Compound, Symmetry, Method, Remark, Formation energy [eV/atom]
orthorhombic Pd3Cu5, Cmmm, hybrid DFT (HSE06), doubtful: it includes the strain energy of another functional's geometry, -0.2
Li4Tl2Al2Se5S3, P1, SevenNet-0 (machine-learned potential), -, -0.9